First-principles data

Formula, Space group, Case, Functional, Remark, Result, experiment
CaGeO3, R-3, -, HSE06, -, lattice thermal conductivity along the most conductive direction at 300 K from the Boltzmann transport equation with HSE06 10.90 W/m·K, -
SrPd2Cd9, I41/amd, -, r2SCAN, -, ΔEf -0.31 eV atom⁻¹, -
TiCo3Ga2, P-3m1, -, r2SCAN, -, ΔEf -0.39 eV atom⁻¹, -
wolframite-type MnMoO4, P2/c, -, Boltzmann equation in r2SCAN+U, without scattering by spins, "κL,max/κL,min at 300 K from the r²SCAN+U phonon BTE 2.62; lattice thermal conductivity along the least conductive direction at 300 K (r2SCAN+U) 2.72 W/m·K; Tr(κph)/3 at 300 K from the phonon Boltzmann equation at the r2SCAN+U level 4.76 W/m·K", -
Co(NO3)2·2H2O, P21/c, -, r2SCAN+U+rVV10, -, net spin moment 0.00 μB per atom, -
berndtite (SnS2), P-3m1, -, "HSE06+D3, of the electrons alone, at long wavelengths", -, birefringence magnitude 0.386; real part of the refractive index 2.606, "size of the birefringence 0.69 (CdI2 type, single crystal, at 690 nm), refractive index 2.16 (along c)"
MnRh4Zn3, Pmmm, -, r2SCAN, -, largest site-resolved magnetic moment 3.67 μB; magnetic polarization J 0.44 T; absolute value of the spin polarization at EF 31 %; energy change from FM to the most stable non-FM ordering 20 meV per magnetic atom, -
BaGa2SiS6, P1, -, r2SCANh, without LO-TO splitting, highest Γ-point phonon frequency 547 cm^-1, -
ordered In0.5Ga1.5O3, Cm, -, r2SCAN, -, high-frequency dielectric constant ε∞ (r2SCAN) 3.86, -
Sc3AgS, Pnma, -, linear response in r2SCAN, -, electron-phonon interaction constant λ 0.32, -
Zr10NiSnSb4, I422, "(112) surface plane, without spin polarization", r2SCAN, -, surface energy γ 1.59 J m⁻², -
corundum-type In2O3, R-3c, -, a thermal average over PBEsol's bands (fitted to HSE06's), -, electron conductivity mass m*c from the HSE06 band structure 0.214 m0; conductivity effective mass of holes from the HSE06 band structure 3.570 m0, -
Li3N, P63/mmc, -, strained cells' stresses (r2SCAN+rVV10), -, longitudinal elastic modulus (AMSET input) 141 GPa, -
Ti3In2N, P4132, -, r2SCAN, -, mass per unit volume 6.97 g/cm3; decomposition energy ΔEd (compound minus competing phases) 201 meV per atom; cohesive energy of the solid 4.63 eV atom⁻¹; N(EF) 0.57 per eV per atom, -
Au2Al3, P-3m1, -, r2SCAN, -, r.m.s. velocity on the Fermi surface 10.82 10⁵ m/s; plasma frequency ωp along a 7.06 eV; plasma energy along the b direction 7.06 eV; plasma frequency ωp along c 6.15 eV, -
LiTaTeO6, R3, -, r2SCAN, -, bulk modulus B0 123 GPa, -
Zr3TaC3N, R3m, -, r2SCAN, -, G 189 GPa; modulus of elasticity in tension 457 GPa, -
LiBa3Ti5Ta3O21, Cmc21, -, TASK, -, calculated difference between the minimum direct gap and the fundamental gap with the TASK functional 0.00 eV, -
Cu2CdSnTe2Se2, Fmm2, -, r2SCAN, -, "cutoff MFP giving half of the total lattice thermal conductivity at 300 K by the BTE with the r2SCAN meta-GGA 126.0 nm; Γ_4ph/Γ_total of heat-carrying phonons at 300 K (r2SCAN, BTE) 17.0 %", -
Li2PdF6, P42/mnm, -, r2SCAN0, -, low-frequency dielectric constant 6.0, -
Sc2AlB2, Cmmm, (061) surface, r2SCAN, -, surface energy γ 1.81 J m⁻², -
ordered HfGe0.125Si0.875, P-1, -, r2SCAN, -, bulk modulus B0 157 GPa, -
CdNi2TeO6, R3, "gap: HSE06, wavelength: 589, thickness: 500", "r2SCAN+U with independent particles and HSE06's gap, at 589 nm", -, refractive index n at 589 nm (below the direct band gap) 2.095; birefringence Δn at 589 nm for a photon energy below the direct gap 0.022, -
Sc2SiO5, P-1, temperature: 300, Boltzmann equation in r2SCAN, -, "κl,avg at T = 300 K (r²SCAN) 6.52 W/m·K; r2SCAN BTE phonon thermal conductivity κph in the direction of poorest heat conduction at 300 K 5.65 W/m·K; κL anisotropy (max/min) at 300 K from the r²SCAN phonon BTE 1.37; ⟨Γ/ω⟩ (phonon BTE, r2SCAN, 300 K) 1.53 %; coherence fraction κC/(κP + κC) at 300 K from r2SCAN BTE calculations 9.84 %", "Sc2SiO5 (monoclinic C2/c): thermal conductivity 7.5 W/(m K) (single crystal, 303 K, undoped)"